According to PBE0, ScYGaN3 (space group Cm) has a computed band gap of 3.52 eV. According to DFT (PBEsol), Sc₂InN₃ (space group P3̄m1, trigonal) (under 4.5 GPa) has a computed band gap of 0.98 eV. At the DFT (LDA) level, FeCoPtRh (space group Pmmm) shows a computed band gap of 0.00 eV. According to hybrid DFT (HSE06), SrZrO₃ (space group R3m, rhombohedral) has a computed band gap of 5.00 eV.